DFT results

Within rev-vdW-DF2, Pt(111) with adsorbed CH₂C(O)CHCHCHCH (remark: this method missed its lab check) is found to have a reaction energy to form it from the gases CH₄, H₂O and H₂ of 5.67 eV.
Within r2SCAN+rVV10, trimethylindium (TMI) on pristine IrO₂(110) (coverage 0.83 per nm², reacted: split into InCH3 (on Ir and O), CH3 (on O) and CH3 (on Ir), 2 In-C bonds opened) (remark: this method missed its lab check; distant slab atoms move, so it may depend on the cell's size; the thin slab distorts) is found to have a ΔE_ads, reactive, from the gas phase (exothermic < 0) of -5.34 eV.
Within r2SCAN, a Zn atom (bonded to 5 O; 3.81 Å from the defect) at an O vacancy (charge 0; the missing O was bonded to 1 In, 1 Ga and 1 Zn; nearest metals Ga at 1.7 Å, Zn at 1.7 Å, In at 2.2 Å, In at 3.0 Å and Zn at 3.3 Å) in amorphous In-Ga-Zn oxide (In:Ga:Zn = 2:1:3) (remark: not checked against measurements; a learned potential made the glass; with the core hole its sign may differ) is found to have an initial-state contribution to the Zn 1s binding energy shift from the average over Zn atoms in the defect-free film of -0.61 eV and an initial-state ΔBE(Zn 1s) vs. the same atom without the defect of -0.03 eV.
Within r2SCAN+rVV10, the band of the torsion of OH bonded to Si (mixed with the Hf-C stretch of CH3 bonded to Hf; one mode per cell) at the reacting site after the step O-H* + Hf(MeCp)2Me(OMe) → O-Hf(MeCp)2Me* + MeOH on α-cristobalite SiO2(101) with 4.9 single silanols per nm² (1.6 nm² cell) (remark: such values missed their lab check in r2SCAN+rVV10; the product may have lower forms) is found to have a wave number (harmonic) of 492 cm^-1.